Calculated properties

According to HSEsol, orthorhombic AlB₂N₃ in Imm2 has a computed band-gap energy of 4.3 eV. According to r²SCAN, tetragonal NiCuZnAl in P4mm has a computed band-gap energy of 0.0 eV. At the r²SCAN level, hexagonal SrPd₂In in P6₃/mmc (+1% [112̄0] uniaxial strain, lateral dimensions fixed) shows a mean nearest-neighbor separation of 2.811 Å, a shortest Sr–X distance (X in the first shell) of 3.087 Å and a distance from strontium to the furthest atom in its first coordination sphere of 3.718 Å. At the r²SCAN level, Sr6Te4SSe in C2/m shows an atomic volume of 35 A^3/atom. At the GGA-PBEsol level, tetragonal ordered Cs₀.₅Na₀.₅MgSb in P4mm shows an atomic volume of 34 A^3/atom. At the GGA-PBEsol level, tetragonal ordered Cd₀.₅Hg₀.₅Se in P4/mmm shows a lowest zone-centre optic mode frequency (negative when imaginary) of 39.85 cm^-1. According to evGW0@r2SCAN, orthorhombic Al₂ZrO₅ in Cmcm (-0.5% equibiaxial strain in (001)) has a computed minimum direct band gap of 7.522 eV. According to WC, tetragonal ordered Hf₀.₅Zr₀.₅Pt₂Ni in I4/mmm has an average DOS within approximately ±0.4 eV of the Fermi level of 0.346 states/eV per atom. According to GGA-PBEsol, orthorhombic Ta₃AlC in Cmcm has a lowest zone-centre optic mode frequency (negative when imaginary) of 88.24 cm^-1. According to HSEsol, cubic ZrPtRuZn in F4̄3m (remark: without LO-TO splitting) has a highest Γ-point phonon frequency of 222 cm^-1. At the MACE-MPA-0 (machine-learned potential) level, monoclinic Ta₂Ti₂CN₃ in Pm shows a bulk modulus B of 292 GPa. At the GFN1-xTB (tight binding) level, rhombohedral Si₃C in R3̄m shows an average DOS within approximately ±0.2 eV of the Fermi level of 0.099 states/eV per atom. According to GGA-PBEsol, tetragonal TiAlSb in P4/nmm (fixed TiGaSb cell) has a phonon-limited basal-plane resistivity at 300 K of 33.21 μΩ·cm, a c-axis electron-phonon resistivity at 300 K of 63.07 μΩ·cm, an electron-phonon coupling constant λ of 0.687 and an average distance an electron travels between collisions at 300 K of 3.102 nm. According to r2SCAN+rVV10, tetragonal TiVCo₂Sb₂ in P4̄m2 has an atomic volume of 16 A^3/atom. At the MS-PBEl level, tetragonal LiIr₂Ge₂ in I4/mmm (remark: doubtful: it includes the strain energy of another functional's geometry) shows a heat of formation of -0.3 eV per atom. According to HSE, cubic HfAuCoZn in F4̄3m (remark: not the ground state) has an average DOS within approximately ±0.2 eV of the Fermi level of 0.193 states/eV per atom, a DOS spin polarization near EF of 56.86 %, an isotropic shear modulus μ (Hill approximation) of 53.27 GPa, a polycrystalline Young's modulus (Hill) of 142.0 GPa, a C11 of 173.6 GPa and a C12 of 125.2 GPa. According to r²SCAN, rhombohedral Y₂LuAlO₆ in R3̄ (+1% equibiaxial strain in (101̄0)) has a static dielectric constant of 18. At the DD-PBE0 level, orthorhombic ordered Ge₀.₅Si₀.₅O₂ in Cmmm shows a computed band-gap energy of 6.1 eV. At the optB88-vdW level, triclinic CaBr₄ in P1̄ shows an atomic volume of 31 A^3/atom. According to DFT-LDA, ZnGaAsS in R3m (+2.25% biaxial strain in the (0001) plane, other dimensions held) has a strain-induced change in total energy of 11.85 meV atom⁻¹ and an average in-plane normal stress (+ tensile, − compressive) of 3.948 GPa. At the vdW-DF-cx level, rhombohedral Ga₂AlB₂P₅ in R3m shows an atomic volume of 17 A^3/atom. At the r2SCAN+rVV10 level, rhombohedral Zn₂Ni₃In in R3̄m shows an atomic volume of 14 A^3/atom. At the PET-OMat-S+D3(BJ) (machine-learned potential) level, Ga5AlN2P4 in P3m1 (+1.6% biaxial strain in the (11-20) plane) (remark: without LO-TO splitting) shows a highest Γ-point phonon frequency of 588 cm^-1. According to r²SCAN, ZrTi2O6 in Cm has a shortest Zr–X distance (X in the first shell) of 2.050 Å and a distance from zirconium to the furthest atom in its first coordination sphere of 2.358 Å. According to HSE, monoclinic ordered Mg₀.₇₅Zn₀.₂₅Te in Cm has a heat of formation of -0.9 eV per atom. At the SevenNet-0 (machine-learned potential) level, tetragonal Ni₅Al₄Si in P4/mmm shows a bulk modulus B of 181 GPa. At the HLE17 level, spinel silicon nitride (ε_[111] = +4.5%, uniaxial) shows a computed band-gap energy of 3.8 eV. Measurements on unstrained Si3N4 (c (cubic), Fd-3m) find a band gap of 4.8 eV. According to rVV10, monoclinic SnSSe in P2₁/m has a heat of formation of -0.4 eV per atom. At the AM05 level, Ca2Ga3Al in Cm (remark: doubtful: it includes the strain energy of another functional's geometry) shows a heat of formation of -0.5 eV per atom. At the GGA-PBEsol level, rhombohedral Au₅In in R32 (remark: without LO-TO splitting) shows a highest Γ-point phonon frequency of 144 cm^-1. According to HSE, Nb2TaMo2 in I4/mmm has a computed band-gap energy of 0.0 eV. At the EAM (force field) level, tetragonal W₂TaMo₃ in P4mm shows a C44 of 121.6 GPa, a Voigt-Reuss-Hill Poisson ratio ν_VRH of 0.307, a vL (polycrystal) of 5.490 km/s, a shear sound speed (polycrystalline) of 2.899 km/s and a Debye temperature from elastic constants of 382.1 K.